{"compound": "Ni5Ru", "space_group": "Cmmm, no. 65", "method": "r2SCAN", "average Bader charge of Ni [e]": 0.01, "average Bader charge of Ru [e]": -0.05}
{"compound": "C10H12F6FeN4O6S2", "space_group": "P-1, no. 2", "method": "r2SCAN+rVV10", "first-order pressure coefficient of the electronic gap [meV/GPa]": -14.8, "theoretical slope of Eg versus the natural logarithm of volume [eV]": 0.18, "theoretical logarithmic volume derivative of the minimum direct bandgap [eV]": 0.10, "slope of ln(magnetic moment) vs. ln(volume)": -0.01, "bulk modulus B [GPa]": 12.0}
{"compound": "NaLaFeWO6", "space_group": "P2_1, no. 4", "method": "r2SCAN+U", "C11 [GPa]": 209, "C12 [GPa]": 97.0, "C13 [GPa]": 97.7, "C22 [GPa]": 183, "C23 [GPa]": 92.4, "C33 [GPa]": 221}
{"compound": "Pd8Au2As", "space_group": "P4/mmm, no. 123", "method": "r2SCAN", "interband ε2 at 0.5 eV": 97, "interband ε2 at 0.75 eV": 66, "interband ε2 at 1 eV": 41, "interband ε2 at 1.25 eV": 31, "interband ε2 at 1.5 eV": 24, "interband ε2 at 2 eV": 19}
{"compound": "CsRbUO4", "space_group": "I4mm, no. 107", "method": "HSE06", "theoretical electronic band gap [eV]": 3.72}
{"compound": "hexagonal nickel antimonide", "method": "r2SCAN", "bare plasma frequency ωpl [eV]": 6.46, "r.m.s. Fermi speed [×10⁵ m/s]": 8.15, "ρ0λ product [×10⁻¹⁶ Ω m²]": 10.1, "smallest intraband plasma frequency [eV]": 6.26, "maximum plasma frequency [eV]": 6.56, "ρ0λ along the best axis [×10⁻¹⁶ Ω m²]": 9.93}
{"compound": "BaIn2As", "space_group": "P4mm, no. 99", "method": "r2SCAN+rVV10", "wavelength of the dip in R(λ) [nm]": 400, "reflectivity at the dip [%]": 50}
{"compound": "Ga2O3", "space_group": "R-3", "method": "r2SCAN", "dNN(Ga–O) [angstrom]": 1.89}
{"compound": "VNiRuPt", "space_group": "Pmmm", "method": "r2SCAN", "volume [Å^3/atom]": 13.1}
{"compound": "C10H11CdNO8", "space_group": "P-1", "method": "r2SCAN+rVV10", "electron effective mass along a direction 13° from [110] [m_e]": 2.2, "electron effective mass along a direction 2° from [1−10] [m_e]": 6.8}
{"compound": "FeIr2Pd", "space_group": "R3m, no. 160", "method": "r2SCAN", "density of states at the Fermi level with spin-orbit coupling [per eV per atom]": 0.89}
{"compound": "tricalcium phosphate", "space_group": "R-3m, no. 166", "method": "r2SCAN", "average Bader charge of Ca [e]": 1.66, "average Bader charge of P [e]": 3.88, "average Bader charge of O [e]": -1.59}
{"compound": "MgAg2Au9", "space_group": "P4/mmm, no. 123", "method": "r2SCAN", "average Bader charge of Mg [e]": 1.65, "average Bader charge of Ag [e]": 0.29, "average Bader charge of Au [e]": -0.25}
{"compound": "Y2Cu3Ga5", "space_group": "Ibam, no. 72", "method": "r2SCAN", "free-carrier plasma energy without interband screening [eV]": 4.87, "minimum Drude plasma frequency over polarization directions [eV]": 4.64, "lowest plasmon frequency [eV]": 14.22, "absorptance averaged over the solar spectrum in the opaque limit [%]": 39, "daylight transmission at 10 nm thickness [%]": 26, "hyperbolic window width [eV]": 0.00}
{"compound": "V2BrCl3", "space_group": "C2/m, no. 12", "method": "r2SCAN+U+rVV10", "electron effective mass [m_e]": 3.10}
{"compound": "YNb2Ru5B2", "space_group": "Cmmm, no. 65", "method": "r2SCAN", "electron occupation of the 2p subshell per boron atom": 2.4, "band center ε_2p − EF of occupied B states [eV]": -4.02}